Computed values

At the r2SCAN+U level, CrV(P2O7)2 (P1) shows a rigidity modulus of 46 GPa and an elastic modulus of 113 GPa.

According to r²SCAN, rock-salt LaSe (Fm-3m) has a line resistivity at 8 nm linewidth and 300 K (square cross-section, r2SCAN) of 34.5 micro-ohm cm.

At the r2SCAN, for the best-conducting or the mean polarisation level, MgPd<sub>2</sub>Sn<sub>2</sub> (Pmmn) shows a lowest plasmon energy for the most conductive or the average polarisation of 13.52 eV.

According to r²SCAN, Sc3ZnTl2 (P4/mmm) has a rigidity modulus of 37 GPa and an elastic modulus of 96 GPa.